DFT results

With DFT-r2SCAN, we obtain for Sr4Po3S [Pm-3m] (remark: doubtful: the cell and its end members may not have kept one structure) an alloy formation enthalpy from the Fm-3m parent compounds SrPo and SrS of 101.9 meV atom⁻¹.
Calculations on Cd2MgSeTe2 [P3m1] with EV93 yield a directional harmonic mean hole mass ⟨1/mh*⟩⁻¹ of 0.336 m_0.